LiAgH2 [Pmn21, No. 31] | DFT (PBE) | volume: 11 Å³ per atom
CaLaNiO4 [Cmcm, No. 63] | DFT (r2SCAN) | magnetic moment: 0.1 μB per atom
TaNbO5 [Pmn21], +1% uniaxial strain along [010] | MACE-MPA-0 (machine-learned potential) | volume: 15 Å³ per atom
Si5C3Ge2 [I-4m2, No. 119], +3.6% axial strain in the [001] direction | PET-MAD-S 1.6 (machine-learned potential) | volume: 14 Å³ per atom
tetragonal perovskite barium titanate | MACE-MPA-0 (machine-learned potential) | formation energy: -3.2 eV per atom; vs measured: formation enthalpy -1659.8 kJ/mol (298 K)
W3MoO8 [P-6m2, No. 187] | rVV10 | formation energy: -2.0 eV per atom
AlInGa2O6 [R3] | DFT (LDA) (remark: doubtful) | hole mass (harmonic mean over directions): 1.610 m_e
Ca2CrO3F [P4/nmm, No. 129] | PBE+U | largest spin moment on one atom: 2.830 μB
Ru3Pt [P-6m2, No. 187], biaxially strained by -1.5% in the (0001) plane | DFT (LDA) | volume: 13 Å³ per atom
CdZn2S2Te [P3m1], -0.5% biaxial strain in the (11-20) plane | DFT (PBEsol) | lattice constant a: 4.034 Å | lattice constant c: 20.04 Å | density: 5.088 g/cm³ | mean distance to the nearest neighbour: 2.424 Å | shortest distance from Cd to its first shell of neighbours: 2.502 Å | longest distance from Cd to its first shell of neighbours: 2.740 Å
TlO4Cl [F-43m, No. 216], +2.25% biaxial strain parallel to (110), zero out-of-plane strain | HSE06@PBE | calculated smallest direct gap: 6.117 eV
V2WTiO8 [Pm, No. 6] | DFT (PBEsol) | volume: 10 Å³ per atom
boron phosphide (BP) [P63/mmc, No. 194] | PW91 | calculated band gap: 0.0 eV; vs measured: BP (adamantine, F-43m): band gap 2.0 eV (300 K)
antifluorite Li2Te [Fm-3m], at 0.5 GPa | B3LYP | calculated smallest direct gap: 4.583 eV
Pb3Hf2TiO9 [P4/mmm, No. 123] | r2SCANh | calculated band gap: 2.8 eV
W3MoS2Se6 [Pm, No. 6] | PBE+D3(BJ) | hole mass (harmonic mean over directions): 0.825 m_e
clausthalite (lead selenide), -1.6% axial strain in the [110] direction | DFT (PBEsol) | density: 8.407 g/cm³ | mean distance to the nearest neighbour: 3.043 Å | shortest distance from Se to its first shell of neighbours: 3.043 Å | longest distance from Se to its first shell of neighbours: 3.053 Å | mean transverse strain: 0.521 %; vs measured: unstrained PbSe (Fm-3m): density 8.15 g/cm³ (300 K)
InGaAl4N6 [P3m1] | DFT (LDA) | calculated band gap: 1.5 eV
Sc2InGaO6 [P-3m1, No. 164], biaxially strained by +1% in the (0001) plane | DFT (PBEsol) | energy relative to the unstrained cell: 2.742 meV/atom | mean in-plane stress, positive in tension: 3.834 GPa
SnGe [P63mc, No. 186] | DFT (r2SCAN) | volume: 29 Å³ per atom
Ag5As [R32, No. 155] | SevenNet-l3i5 (machine-learned potential) | bulk modulus: 90 GPa
Bi3SbTe6 [R3m, No. 160] | r2SCAN+D3(BJ) | volume: 34 Å³ per atom
RuCuAl [F-43m, No. 216] | DFT (PBE) | density: 6.541 g/cm³ | mean distance to the nearest neighbour: 2.509 Å | lattice constant a: 5.795 Å | mean distance from the Ru site to its 8 nearest neighbours: 2.509 Å
Mg5ZnO6 [C2/m, No. 12], -3.6% [100] uniaxial strain, lateral dimensions fixed | DFT (LDA) | electron effective mass: 0.35 electron masses